Computed values

Q: What does r2SCAN with spin–orbit coupling give for hole carriers in O2SeSm2 [P-3m1, no. 164]?
A: The Seebeck coefficient at 900 K (doping 1e+18 per cm³) is 648 μV/K, the Seebeck coefficient at 900 K (doping 1e+19 per cm³) is 451 μV/K, the Seebeck coefficient at 900 K (doping 1e+20 per cm³) is 259 μV/K and the Seebeck coefficient at 900 K (doping 1e+21 per cm³) is 109 μV/K.

Q: What does DFT (r2SCAN) give for B4Ti3 [Immm, no. 71] (temperature: 600 K) (remark: metallic, and in good metals electrons carry most of the heat; by r2SCAN, their part is 56 W/(m K) at 300 K; the lattice part leaves out scattering by electrons, so may be too high)?
A: The lattice thermal conductivity is 38 W/(m K), the isotopically pure lattice thermal conductivity is 40 W/(m K), the lattice thermal conductivity in 100 nm grains is 18 W/(m K), the lattice thermal diffusivity is 10 mm²/s, the isochoric heat capacity is 3.79 MJ/(m³ K) and the heat capacity weighted anharmonic linewidth percent of frequency is 0.93.

Task: estimate the r2SCAN with spin–orbit coupling result for electrons in the conduction band of Ba2O6PrSb [R-3, no. 148].
Answer: highest power factor over relaxation time (300 K) 11 ×10¹⁰ W/(m K² s), highest power factor over relaxation time (600 K) 30 ×10¹⁰ W/(m K² s) and highest power factor over relaxation time (900 K) 50 ×10¹⁰ W/(m K² s)

Task: estimate the DFT (r2SCAN) result for scheelite GdO4V.
Answer: thermal pressure at 300 K (a) 2.8 MPa/K, thermal pressure at 300 K (b) 2.8 MPa/K and thermal pressure at 300 K (c) 3.2 MPa/K